Simulation summary

## InAlO<sub>3</sub> (R3)
PBE+D4 results
remark: doubtful: it includes the strain energy of another functional's geometry
ΔE relative to the R32 ordered structure (75% unlike pairs): 0.941 meV per atom